DFT results

orthorhombic Cu3S2Se2V (Cmm2, orthorhombic) was studied in r2SCAN, where its powder d_eff equals 6.08 pm/V, its maximum SHG coefficient d for parallel pump and harmonic polarizations equals 9.60 pm/V and its Miller δ equals 0.024 pm/V. Within HSE06 with spin–orbit coupling, electrons in ZnTa2N4 (Fd-3m) is found to have an absolute Seebeck coefficient S(T = 300 K) at doping level N = 1e+18 cm⁻³ of -379 μV K⁻¹, an absolute Seebeck coefficient S(T = 300 K) at doping level N = 1e+19 cm⁻³ of -191 μV K⁻¹ and an absolute Seebeck coefficient S(T = 300 K) at doping level N = 1e+20 cm⁻³ of -60 μV K⁻¹.